| Compound | Symmetry | Case | Method | Remark | Formation energy [eV/atom] | lab value |
|---|---|---|---|---|---|---|
| ordered In0.5Al0.5N | Pm | - | PBEsol | doubtful: it includes the strain energy of another functional's geometry | -0.6 | - |
| RbCd4As3 | P4/mmm | - | PBE | - | -0.2 | - |
| ordered Hf0.5Zr0.5Se3 | Pm | 2D form, 1L | PBE+D3(BJ) | - | -1.0 | - |
| PbPTe3 | R-3 | - | rSCAN | doubtful: it includes the strain energy of another functional's geometry | -0.1 | - |
| beta-molybdenum digermanide | I4/mmm | - | r²SCAN | doubtful: it includes the strain energy of another functional's geometry | -0.1 | - |
| ordered MoS1.5Se0.5 | P2_1/m | 2D form, 1L | rev-vdW-DF2 | - | -0.9 | - |
| LiAgPdH2 | Cmcm | - | PBE | doubtful: it relaxed to a cell whose proportions differ from the given one's by over 8% | -0.2 | - |
| BiSbSeTe2 | R3m | 2D form, 1L | PBE+D3 | doubtful: it includes the strain energy of another functional's geometry | -0.1 | - |
| AlInGa2Sb3As | Pm | - | r²SCAN | - | -0.2 | - |
| Mg4SeSTe2 | Pm | - | PBEsol | - | -1.0 | - |
| NaNbO3 (sodium niobate) | R3c | - | rSCAN | doubtful: it includes the strain energy of another functional's geometry | -2.8 | NaNbO3 (Pbcm): formation enthalpy = -2.7277 eV/atom (298 K) |
| Ti3N2 | R-3c | - | WC | doubtful: it includes the strain energy of another functional's geometry | -1.8 | - |